At the r²SCAN molecular dynamics level, one impact of a neutral 25 eV Ar atom on initially bare TiN(100), after 11.2 exchanges per nm² of N for 2 O (incident along the normal, aimed at a point 0.1 Å from the highest Ti atom, on a line that passes 0.10 Å from Ti at the top and 1.69 Å from O 0.4 Å above the top, slab at 0 K, depths below the host's highest atom, negative above it) (remark: one trajectory, not a mean) shows a kinetic energy of the projectile (at 1.2 fs) of 25.02 eV, a kinetic energy of the projectile (at 7.1 fs) of 25.02 eV, a kinetic energy of the projectile (at 13 fs) of 24.98 eV, a kinetic energy of the projectile (at 18.9 fs) of 24.18 eV, a kinetic energy of the projectile (at 26.2 fs) of 13.25 eV and a kinetic energy of the projectile (at 28.8 fs) of 5.23 eV.